DFT (PBE) run on PtZn (Pm-3m) finished: total magnetic moment per atom = 0.00 Bohr magnetons per atom
DFT (r2SCAN) run on orthorhombic Cs₂HfSeTe₂ (C222₁) finished: total magnetic moment per atom = 0.00 Bohr magnetons per atom
DFT (PBE) run on hexagonal As₃BRu₆Sr (P6̄m2) finished: total magnetic moment per atom = 0.00 Bohr magnetons per atom
DFT (r2SCAN) run on GaTi2TaO8 (Pmmm) finished: total magnetic moment per atom = 0.00 Bohr magnetons per atom